Formula  Space group  Functional  Remark  Result
RbAgC2  #123  DFT (r2SCAN)  -  4p-projected electron count per Rb site in the occupied bands 6.0; barycentre of the filled part of the Rb 4p band referenced to the valence band edge Ev -9.71 eV; 4d-projected electron count per Ag site in the occupied bands 9.7; barycentre of the filled part of the Ag 4d band referenced to the valence band edge Ev -2.77 eV; 2p-projected electron count per C site in the occupied bands 3.3; barycentre of the filled part of the C 2p band referenced to the valence band edge Ev -2.05 eV
Ba3(BO3)As  #194  DFT (r2SCAN)  -  band gap pressure coefficient -56.7 meV/GPa; computed slope of Eg versus the natural logarithm of volume 2.63 eV; computed volume deformation potential of the minimum direct band gap 1.18 eV; bulk modulus B 46.3 GPa
La2Cu2In  #55  DFT (r2SCAN)  -  smallest copper–copper separation d_min 2.48 Å; shortest Cu–In distance 3.03 Å; shortest La–Cu distance 3.04 Å
NaLiUS3  #11  DFT (r2SCAN)  -  maximum spin moment within an atomic sphere 1.85 μ_B
C38H32Cl4Si2  #2  r²SCAN+rVV10  -  shortest C–H distance 1.08 Å; smallest carbon–carbon separation d_min 1.21 Å; shortest C–Cl distance 1.74 Å; shortest Si–C distance 1.83 Å
Rb2MnSc2S6  #12  DFT (r2SCAN)  -  mean Bader charge on rubidium atoms 0.83 e; mean Bader charge on manganese atoms 1.39 e; mean Bader charge on scandium atoms 1.88 e; mean Bader charge on sulfur atoms -1.13 e
YCrB4  Pbam  DFT (r2SCAN)  -  400–700 nm absorption cross section per volume of a sphere in water in the small-particle limit 12 μm²/μm³; 700–1350 nm absorption cross section per volume of a sphere in water in the small-particle limit 3.8 μm²/μm³
C20H14ClNO4  #2  r²SCAN+rVV10  -  computed minimum vertical gap between the valence and conduction bands 2.75 eV
Ag6SiO4(SO4)  #141  DFT (r2SCAN)  -  4d-projected electron count per Ag site in the occupied bands 9.8; barycentre of the filled part of the Ag 4d band referenced to the valence band edge Ev -3.00 eV; 3p-projected electron count per Si site in the occupied bands 0.9; barycentre of the filled part of the Si 3p band referenced to the valence band edge Ev -5.81 eV; 3p-projected electron count per S site in the occupied bands 1.2; barycentre of the filled part of the S 3p band referenced to the valence band edge Ev -7.99 eV
TbGa3  #194  DFT (r2SCAN)  4f levels left out  computed band-gap energy 0.00 eV
C18H24N10O12Zn  #2  r²SCAN+rVV10  -  average electron effective mass 8.90 m_0
Fe2Pt3Al  #65  DFT (r2SCAN)  -  enthalpy of formation -0.58 eV per atom